Calculated properties

We ran r²SCAN on HSE06 geometries on a N atom occupying an O lattice site neighboring a C atom occupying an O lattice site in baddeleyite (ZrO2) (charge 0, spin 1/2, on the O site with 4 Zr at a mean 2.21 Å and the O site with 3 Zr at a mean 2.09 Å, about C1 symmetry, nucleus: Zr with 5 O at 2.03 to 2.46 Å, 1 C at 2.13 Å and 1 N at 2.15 Å, 2.15 Å from the atom with the most spin) (remark: this charge is never the stable one; the isotropic part is numerically unsure by about 3 MHz; the isotropic part lacks core polarization; in a test radical the isotropic part was over 25% off the all-electron value) and found that its isotropic hyperfine parameter a for zirconium-91 is 11.7 MHz.